*C2H5 + *O → *C2H4 + *OH on Co(0001) was studied in harmonic transition-state theory on RPBE//rev-vdW-DF2, where its base-10 logarithm of the per-site forward rate constant in s⁻¹ at 200 °C and unit coverages equals 3.3, its base-10 logarithm of the per-site forward rate constant in s⁻¹ at 300 °C and unit coverages equals 5.0, its base-10 logarithm of the per-site forward rate constant in s⁻¹ at 400 °C and unit coverages equals 6.2 and its log10(k_rev/s⁻¹) at 300 °C, per site at unit coverages equals 5.0. CH3CH2CH2CH3* → CH3CH2CH2CH2* + H* on Mo(110) was studied in harmonic transition-state theory on rev-vdW-DF2 (remark: this method missed its lab check on barriers), where its 200 °C forward rate constant, log10(k/s⁻¹) equals 6.0, its 300 °C forward rate constant, log10(k/s⁻¹) equals 7.1, its 400 °C forward rate constant, log10(k/s⁻¹) equals 7.8, its log10(k_rev/s⁻¹) at 300 °C, per site at unit coverages equals 0.8 and its log10 of the fraction of gas-phase collisions with the surface that lead to reaction at 300 °C equals -4.3.